DFT results

r2SCAN gives LiCoVO4 (Imma) a net moment of 0.00 μB per atom. r2SCAN predicts that BiPb2SbO6 (R-3, rhombohedral) has a net moment of 0.00 μB per atom. r2SCAN predicts that Hg2Li10S7 (Fmm2, orthorhombic) has a net moment of 0.00 μB per atom. HSEsol predicts that SrRaI4 (P2_12_12_1, orthorhombic) has a net moment of 0.00 μB per atom. r2SCAN predicts that La3Rh3Sb4 (I-43d) has a net moment of 0.00 μB per atom. HSE06 gives chalcopyrite-type BeSiP2 a net moment of 0.00 μB per atom. r2SCAN+U gives MoMnCa2O6 (R-3, rhombohedral) a net moment of 0.30 μB per atom. PBE gives Pt3La (Pm-3m, cubic) a net moment of 0.00 μB per atom. HSE06 predicts that Pd3Mn13Ba8O40 (P2/m, monoclinic) has a net moment of 0.23 μB per atom. r2SCAN gives Co3Pt (Pmm2) a net moment of 1.51 μB per atom. r2SCAN+rVV10 gives AgClF (Pmmn) a net moment of 0.00 μB per atom. HSEsol gives Pb2RbBr5 (Cmmm, orthorhombic) a net moment of 0.00 μB per atom. PBE gives V2SrBa2O8 (P-3, trigonal) a net moment of 0.00 μB per atom. r2SCAN+rVV10 predicts that Bi2Cs3Cl9 (R-3m, rhombohedral) has a net moment of 0.00 μB per atom. PBE gives BeZnF4 (P3_121, trigonal) a net moment of 0.00 μB per atom. r2SCAN+D4 gives SBr2·H2O (P21) a net moment of 0.00 μB per atom.